Simulation summary

Formula	System	Functional	Remark	Result
Σ37 (610)[001] symmetric tilt grain boundary in diamond-cubic Ge	-	HSE06	not checked against measurements; may depend on the cell's size	separation energy 1.72 J m-2
(20-25) twin boundary in MoP of WC structure type	-	PBEsol	not checked against measurements; a lower structure may exist; may depend on the cell's size	separation energy 3.82 J m-2
Σ3 (111)[1-10] symmetric tilt grain boundary in bcc W	-	RPBE	not checked against measurements	separation energy 4.44 J m-2
junction of (110)-oriented bcc molybdenum and (111)-oriented fcc copper with 7.8 atoms of carbon per nm² between them	from bottom to top, interface supercell of 11:14 surface cells, strain no more than 1.7%, close-packed rows 4° off those of the crystal before	RPBE	the same calculation in r2SCAN missed its lab check; an idealized interface; a lower structure may exist	interface-stack work of separation, weakest plane 2.13 J m-2
[1-100]-tilt (22-41) symmetric grain boundary in hexagonal close-packed titanium	-	r2SCAN	not checked against measurements; r2SCAN puts another bulk phase lower; the work of separation may be too high; may not be converged; may depend on the cell's size	separation energy 3.47 J m-2
Σ3 (112)[1-10] symmetric tilt grain boundary in fcc Ag	-	PBEsol	not checked against measurements; a lower structure may exist; the work of separation may be too high; may depend on the cell's size	separation energy 1.88 J m-2
Σ11 (110)/(-7 -7 12)[1-10] asymmetric tilt grain boundary in bcc Mo	-	RPBE	not checked against measurements	separation energy 3.55 J m-2
the Σ27 (115)[1-10] symmetric tilt grain boundary in CsCl-type RuAl	-	PBEsol	not checked against measurements	separation energy 3.95 J m-2
the Σ3 (11-1)/(-1-15)[1-10] asymmetric tilt grain boundary in rock-salt ZrN	-	RPBE	not checked against measurements; a lower structure may exist	separation energy 2.16 J m-2
Σ49 (9-14)[11-2] symmetric tilt grain boundary in fcc Rh	-	r2SCAN	not checked against measurements	separation energy 3.95 J m-2
Σ33 (714)[11-2] symmetric tilt grain boundary in CsCl-type RhAl	-	RPBE	not checked against measurements	separation energy 2.40 J m-2
the Σ57 (227)[1-10] symmetric tilt grain boundary in CsCl-type IrAl	-	r2SCAN	not checked against measurements	separation energy 3.79 J m-2
(21-31) twin boundary in TaN of WC structure type	-	r2SCAN	not checked against measurements	separation energy 3.83 J m-2
the coherent interface of C54 TiSi2(001) with O-terminated α-quartz SiO2(0001)	matched at 1:1 surface cells, rotated by 0.1°, SiO2 strained by -2.9% and -3.4%, with a the shortest axis and c the longest	RPBE	the same calculation in r2SCAN missed its lab check; an idealized interface; the partner is strained, as a thick film wouldn't be; the bare oxygen-rich face may have a lower form; its electronic or magnetic state is unsure	work of separation for cleavage at the interface, each surface retaining its interfacial atoms 5.30 J m-2
(10-13) twin boundary of WC (WC structure)	-	r2SCAN	not checked against measurements	separation energy 6.61 J m-2
(-122) twin boundary of monoclinic HfO2	-	PBEsol	not checked against measurements	separation energy 2.23 J m-2